the 2D heterostructure MoSTe/ZrS₂ was studied in HSE06 with r2SCAN's spin-orbit shift (remark: unreliable, as it has next to no gap), where its calculated band gap Eg of the bottom layer equals 1.98 eV and its calculated band gap Eg of the top layer equals 1.49 eV.
AlP (110) contacted by Al was studied in r2SCAN with HSE06 band edges (remark: this method failed a lab check: a barrier's change between two contacts on one III–V crystal; this method failed a lab check: a barrier's change between two nitrides or other such compounds on Si or Ge), where its Ec − EF at the interface equals 0.687 eV and its EF − Ev at the interface equals 1.57 eV.
the GaO₂H (100)/RbNdSe₂ (0001) heterojunction, coincidence cell 2 was studied in r2SCAN+rVV10 with HSE06 band edges (remark: 4f levels left out), where its valence band offset Ev(film) − Ev(substrate) equals -4.94 eV and its conduction band offset Ec(film) − Ec(substrate) equals -1.92 eV.
Within r2SCAN+rVV10 with HSE06 band edges, the Zn₂SnO₄ (101) [spinel (111)]/PtS₂ (0001) heterojunction is found to have a valence band offset Ev(film) − Ev(substrate) of -0.139 eV and a conduction band offset Ec(film) − Ec(substrate) of 1.48 eV.
Within r2SCAN+rVV10, Al (110) grown on LaOF (101) is found to have a shortest nearest-neighbor distance across the interface of 1.79 angstrom and an interfacial dipole of 1.63 eV.
Within r2SCAN+rVV10, Re (0001) grown on B₆P (101̄1) is found to have a shortest nearest-neighbor distance across the interface of 2.26 angstrom and an interfacial dipole of -0.597 eV.
the Ge₂Sb₂Te₅ (0001)/SnS₂ (0001) heterojunction was studied in r2SCAN+rVV10 with HSE06 band edges, where its valence band offset Ev(film) − Ev(substrate) equals 2.08 eV and its conduction band offset Ec(film) − Ec(substrate) equals 0.133 eV.
ZrGe₂ (010) grown on CaWO₄ (001) was studied in r2SCAN+rVV10, where its shortest nearest-neighbor distance across the interface equals 2.07 angstrom and its interfacial dipole equals 0.532 eV.
Within r2SCAN+rVV10 with HSE06 band edges, the Au (100)/BaZrO₃ (100) interface (remark: this method failed a lab check: a barrier's change between two metals on one substrate) is found to have an Ec − EF at the interface of 1.98 eV and an EF − Ev at the interface of 2.70 eV.
VN (100) grown on ZrS (001) was studied in r2SCAN+rVV10, where its separation work equals 0.712 J m-2, its shortest nearest-neighbor distance across the interface equals 2.80 angstrom and its Φ(film) − Φ(substrate) equals 0.431 eV.
Within r2SCAN+rVV10, bcc W (111) grown on WSe₂ (0001) is found to have a shortest nearest-neighbor distance across the interface of 2.57 angstrom and an interfacial dipole of -0.0109 eV.
Within r2SCAN+rVV10, La₂SiO₅ (010) grown on PtF₄ (100), coincidence cell 3 is found to have a separation work of 1.45 J m-2, a shortest nearest-neighbor distance across the interface of 1.96 angstrom and an interfacial dipole of -4.36 eV.